Calculated properties

At the LDA level, cubic Fe3O4 (-1% uniaxial strain along [001]) shows an electronic density of states near the Fermi level (within about 0.4 eV) of 0.534 states/eV per atom, a spin polarization P close to the Fermi level of -59.25 % and a largest on-site spin moment of 3.406 μ_B. Measurements on unstrained Fe3O4 (Fd-3m) find an ordered moment of 3.6 μB (single crystal, for Fe, 298 K, B (octahedral) site, possibly 1.2% Ti, room temperature uncertain).

According to rVV10, Al2B4N5P [P3m1, No. 156] has an electronic density of states near the Fermi level (within about 0.4 eV) of 0.194 states/eV per atom.

According to PBEsol, HgZnTe2 [Pm, No. 6] (remark: doubtful) has an electronic density of states near the Fermi level (within about 0.4 eV) of 0.207 states/eV per atom.

At the PBEsol level, SnGeSi5C5 [Cm, No. 8] (+2% biaxial strain in the (001) plane, other dimensions held) shows an electronic density of states near the Fermi level (within about 0.4 eV) of 0.162 states/eV per atom, a strain energy of 8.566 meV/atom and an average in-plane stress (tensile positive) of 3.914 GPa.

According to PBE, FeRuCo6Si8 [R3, No. 146] (remark: doubtful) has an electronic density of states near the Fermi level (within about 0.4 eV) of 0.528 states/eV per atom and a spin polarization P close to the Fermi level of -25.00 %.

According to PBEsol, Ni4P3S5 [R3, No. 146] has an electronic density of states near the Fermi level (within about 0.4 eV) of 0.542 states/eV per atom.

At the r2SCAN+D3(BJ) level, SnReS2Se2 [P3m1] (-2% biaxial strain in the (0001) plane) shows an electronic density of states near the Fermi level (within about 0.4 eV) of 0.442 states/eV per atom, a strain energy of 12.14 meV/atom and an average in-plane stress (tensile positive) of -4.597 GPa.

According to PBE, TiV2NbO8 [Pmmm, No. 47] (+1.6% uniaxial strain along [100], other dimensions held) has an electronic density of states near the Fermi level (within about 0.4 eV) of 0.505 states/eV per atom, a spin polarization P close to the Fermi level of 80.92 %, a largest on-site spin moment of 1.352 μ_B, a strain energy of 3.206 meV/atom and a uniaxial stress σ (positive in tension) of 6.078 GPa.

At the PBE level, ZrTi3N4 [Cmmm, No. 65] shows an electronic density of states near the Fermi level (within about 0.4 eV) of 0.418 states/eV per atom.

According to PBE, Sn2GeSiTe8 [Pmmm, No. 47] has an electronic density of states near the Fermi level (within about 0.4 eV) of 0.825 states/eV per atom.

At the LAK level, Ta3VC4 [P2_1/m, No. 11] (+2% biaxial strain in the (001) plane) shows an electronic density of states near the Fermi level (within about 0.4 eV) of 0.369 states/eV per atom.

At the LDA level, Ta5As6 [P6_3/mcm, No. 193] shows an electronic density of states near the Fermi level (within about 0.4 eV) of 0.504 states/eV per atom.

At the PBEsol level, Al3V3As8 [P-6, No. 174] shows an electronic density of states near the Fermi level (within about 0.4 eV) of 0.522 states/eV per atom.

At the LDA level, Mo3SnS4Se4 [Pmm2] (-2.25% biaxial strain in the (010) plane, other dimensions held) shows an electronic density of states near the Fermi level (within about 0.4 eV) of 0.247 states/eV per atom.

According to PBEsol, VFe [Cmmm, No. 65] has an electronic density of states near the Fermi level (within about 0.4 eV) of 0.943 states/eV per atom and a largest on-site spin moment of 1.502 μ_B. Experimentally, VFe (Pm-3m) has an ordered moment of 0.91 μB (for Fe, ordered alloy, average Fe moment).

At the AM05 level, MnFe4Ni11 [Cm, No. 8] (+2.4% biaxial strain in the (010) plane) shows an electronic density of states near the Fermi level (within about 0.4 eV) of 1.064 states/eV per atom, a spin polarization P close to the Fermi level of -49.61 % and a largest on-site spin moment of 3.146 μ_B.